Ag2CdI4 (I-42m) by PET-MAD-S 1.6 (machine-learned potential) -> average volume per atom 38.2 Å3/atom
MgSc4AgZn2 (R-3m) by LDA -> calculated E<sub>g</sub> 0.00 eV
Hf<sub>2</sub>ZrVMn<sub>2</sub>Si<sub>4</sub> (Cm) by r²SCAN -> density of electronic states g(E) within roughly 0.4 eV on either side of the Fermi level 0.665 states/eV per atom, G<sub>Hill</sub> 99.90 GPa, VRH Young's modulus 250.7 GPa, mixing energy relative to HfZrMnSi<sub>2</sub> and HfVMnSi<sub>2</sub> in the C2/m structure 19.83 meV atom⁻¹, Hill-averaged Poisson ratio 0.255, polycrystalline P-wave velocity 6.207 km/s
Ta<sub>3</sub>TiNb<sub>10</sub>Pd<sub>2</sub> (Pmmm) by r²SCAN -> ρ<sub>calc</sub> 10.33 g/cc, mean distance to the closest neighbouring atom 2.827 Å, lattice constant a 6.510 Å, unit-cell parameter b 6.530 Å, cell length c 6.554 Å, average distance d<sub>avg</sub> from Ta to the 8 nearest atoms 2.827 Å
CaFe<sub>2</sub>SiP, film with its surfaces parallel to the (100) planes, t ≈ 8 Å, outermost Ca atoms replaced with Y by PBEsol (remark: doubtful: the cells may differ in a second way, such as a distortion that only some of them made, so their differences needn't come from the stated change) -> net magnetization 0.03 μB per atom
SnGeSi<sub>2</sub>O<sub>8</sub> (P1) by LAK (remark: doubtful: it includes the strain energy of another functional's geometry) -> enthalpy of formation -2.37 eV per atom
VAu (P2<sub>1</sub>/m), (100) facet, film thickness 10.9 Å by HSE06 -> density of electronic states g(E) within roughly 0.2 eV on either side of the Fermi level 0.437 states/eV per atom
Cs<sub>2</sub>ZnF<sub>5</sub> (P4/mmm), V<sub>F</sub><sup>0</sup> (5-fold site), 32-site supercell by PBEsol -> density of electronic states g(E) within roughly 0.4 eV on either side of the Fermi level 0.536 states/eV per atom
D019 WIr<sub>3</sub>, (0001) facet, film thickness 8.8 Å by optB88-vdW -> surface formation energy 2.91 J/m^2
La<sub>4</sub>GePTe<sub>2</sub> (P2/m), Se<sub>P</sub>, 1 in every 4 substituted by r²SCAN -> density of electronic states g(E) within roughly 0.4 eV on either side of the Fermi level 0.354 states/eV per atom
Zr2TiMo3N6 (P312), neutral N vacancy, 36-atom cell by PBEsol -> density of electronic states g(E) within roughly 0.4 eV on either side of the Fermi level 0.391 states/eV per atom
CaMgGa<sub>2</sub> (P4/mmm), Pb<sub>Ga</sub>, 1 in every 16 substituted by LDA -> density of electronic states g(E) within roughly 0.4 eV on either side of the Fermi level 0.358 states/eV per atom
Heusler HfCo<sub>2</sub>Al, V<sub>Co</sub><sup>0</sup>, 32-atom supercell, referenced to the pure elements by MACE-MPA-0 (machine-learned potential) -> E<sub>f</sub> 1.15 eV
Y<sub>3</sub>GeTe<sub>2</sub> (Immm), (100) facet, film thickness 6.3 Å by LDA (remark: doubtful: it includes the strain energy of another functional's geometry) -> surface formation energy 1.28 J/m^2
Ag<sub>2</sub>GeS<sub>2</sub>Te (Imm2), (100) facet, film thickness 6.2 Å by HSE06 -> E<sub>vac</sub> − E<sub>CBM</sub> 4.28 eV
Ti<sub>2</sub>Sn<sub>3</sub>Se<sub>10</sub> (C2/m) by rVV10 -> average volume per atom 25.4 Å3/atom
BaNiGa<sub>3</sub> (I4mm), (100) facet, film thickness 11.0 Å by GAM -> calculated E<sub>g</sub> 0.00 eV
ZrAu<sub>2</sub>Ga (Fm-3m) by SevenNet-0 (machine-learned potential) -> enthalpy of formation -0.48 eV per atom
Zr6C3N (C2) by r²SCAN -> density of electronic states g(E) within roughly 0.4 eV on either side of the Fermi level 0.428 states/eV per atom, G<sub>Hill</sub> 114.4 GPa, VRH Young's modulus 280.2 GPa, mixing energy relative to Zr<sub>3</sub>N<sub>2</sub> and Zr<sub>3</sub>C<sub>2</sub> in the Immm structure -16.59 meV atom⁻¹, Hill-averaged Poisson ratio 0.225, polycrystalline P-wave velocity 7.096 km/s
MnFeCo6Ni6 (P-6) by HSE06 (remark: doubtful: it includes the strain energy of another functional's geometry) -> mixing energy relative to FeCo<sub>3</sub>Ni<sub>3</sub> and MnCo<sub>3</sub>Ni<sub>3</sub> in the P63/m structure 4.618 meV atom⁻¹
HgSnS (P3m1), (11-20) facet, film thickness 9.9 Å by HSE12 -> calculated E<sub>g</sub> 1.63 eV
Pd<sub>6</sub>Sn<sub>2</sub>Te (P-62m), Pd<sub>Sn</sub><sup>0</sup>, 27-site supercell by vdW-DF-cx -> density of electronic states g(E) within roughly 0.4 eV on either side of the Fermi level 0.385 states/eV per atom
In2BiSb (P4mm) by LDA (remark: doubtful: it includes the strain energy of another functional's geometry) -> mixing energy relative to InBi and InSb in the P4/nmm structure 1.383 meV atom⁻¹
CrPtNi<sub>3</sub> (C2/m), (010) facet, film thickness 3.6 Å by PBEsol -> WF 5.11 eV
NiAs-type CoSb (P63/mmc), (11-20) surface, 9.6 Å film by TM -> density of electronic states g(E) within roughly 0.4 eV on either side of the Fermi level 1.075 states/eV per atom
Al6N2P3As (Cm), Pb substituting for Al (site 6 of 6), 1 in 18 by r²SCAN -> substitutional energy 3.48 eV
NpSeO<sub>5</sub>, two-dimensional (2D) nanosheet by PBEsol (remark: doubtful) -> maximum local spin moment 0.767 μB
Fr3KCl4 (Cmmm) by PBEsol -> mean electronic dielectric constant ε<sub>∞</sub> 2.582, long-wavelength index of refraction (isotropic average) 1.607
RuRh<sub>2</sub>Pt<sub>6</sub> (C2/m), V<sub>Ru</sub><sup>0</sup>, 36-site supercell by PBEsol -> density of electronic states g(E) within roughly 0.4 eV on either side of the Fermi level 1.427 states/eV per atom
CsI<sub>4</sub> (P2<sub>1</sub>/c) by PET-MAD-S 1.6 (machine-learned potential) -> enthalpy of formation -0.97 eV per atom
ScAgSn (P-6m2), (11-20) surface, 11.7 Å film by PBEsol -> WF 4.26 eV
thortveitite-type Sc<sub>2</sub>Ge<sub>2</sub>O<sub>7</sub> (C2/m), Be<sub>Ge</sub>, 1 in every 6 substituted by HSE06 -> calculated width of the largest electronic gap close to E<sub>F</sub> 3.520 eV, calculated E<sub>gap</sub> (HOMO-LUMO) 2.105 eV, net μ<sub>spin</sub> per cell 2 μB, maximum local spin moment 0.599 μB